With DFT-r2SCAN, we obtain for Ag1 Cu5 La4 Pt2 (Fmm2, orthorhombic) (remark: doubtful: the cell and its end members may not have kept one structure) an energy of mixing from La2PtCu3 and La2PtAg3 in the Pmm2 structure of 2.367 meV/atom.